First-principles data

1. Nb$_3$Br$_7$Cl [P3m1]: hybrid DFT (HSE06) theoretical E$_g$ (monolayer) 1.20 eV
2. MnTc2O8 [C2/m]: hybrid DFT (HSE06) theoretical E$_g$ (monolayer) 2.61 eV
3. Rh2SeSCl2 [Cm]: hybrid DFT (HSE06) theoretical E$_g$ (monolayer) 2.42 eV
4. Sr$_2$PuBr$_6$ [C2/m]: hybrid DFT (HSE06) theoretical E$_g$ (monolayer) 1.63 eV
5. V$_3$SCl$_7$ [Cm]: r2SCAN+U+rVV10 theoretical E$_g$ (monolayer) 1.31 eV
6. hafnium molybdate [P$\bar{3}$m1]: hybrid DFT (HSE06) theoretical E$_g$ (monolayer) 4.95 eV
7. C$_5$H$_2$N$_2$O$_6$U [C2/c]: hybrid DFT (HSE06) theoretical E$_g$ (monolayer) 3.82 eV
8. Li$_2$TeBr$_6$ [P$\bar{3}$1m]: hybrid DFT (HSE06) theoretical E$_g$ (monolayer) 3.32 eV
9. TlGa$_2$PaCl$_8$ [P2/m]: hybrid DFT (HSE06) theoretical E$_g$ (monolayer) 2.19 eV
10. arsenic trisulfide [P2$_1$/c]: hybrid DFT (HSE06) theoretical E$_g$ (monolayer) 3.19 eV
11. AgScP$_2$S$_6$ [P$\bar{3}$1c]: hybrid DFT (HSE06) theoretical E$_g$ (monolayer) 3.07 eV
12. SnTe$_2$S$_6$ [C2/m]: hybrid DFT (HSE06) theoretical E$_g$ (monolayer) 1.39 eV
13. C$_{13}$H$_{12}$Br$_2$N$_4$OPb [P$\bar{1}$]: hybrid DFT (HSE06) theoretical E$_g$ (monolayer) 2.83 eV
14. vanadium diselenide [R3m]: hybrid DFT (HSE06) theoretical E$_g$ (monolayer) 0.92 eV
15. RbTl$_2$F$_3$ [Pmc2$_1$]: hybrid DFT (HSE06) theoretical E$_g$ (monolayer) 4.00 eV
16. CrSnS$_3$ [P2$_1$/m]: hybrid DFT (HSE06) theoretical E$_g$ (monolayer) 0.29 eV
17. Mg2Ga2S5 [P-3m1]: hybrid DFT (HSE06) theoretical E$_g$ (monolayer) 2.49 eV
18. PbGd2Br2 [P-3m1]: hybrid DFT (HSE06) theoretical E$_g$ (monolayer) 0.35 eV
19. chromium diselenide [P6$_3$/mmc]: r2SCAN+rVV10 theoretical E$_g$ (monolayer) 0.53 eV, theoretical E$_g$,dir (monolayer) 0.63 eV
20. GaSbS3 [Pnma]: hybrid DFT (HSE06) theoretical E$_g$ (monolayer) 2.60 eV
21. boron monosulfide [P$\bar{3}$m1]: hybrid DFT (HSE06) theoretical E$_g$ (monolayer) 3.98 eV
22. triniobium octachloride [P$\bar{3}$m1]: hybrid DFT (HSE06) theoretical E$_g$ (monolayer) 1.15 eV
23. Ca$_4$S$_3$ [R$\bar{3}$m]: r2SCAN+rVV10 theoretical E$_g$ (monolayer) 0.00 eV
24. Mo$_2$Sb$_2$O$_{11}$ [R$\bar{3}$m]: r2SCAN+rVV10 theoretical E$_g$ (monolayer) 2.81 eV, theoretical monolayer band gap with spin-orbit coupling 2.81 eV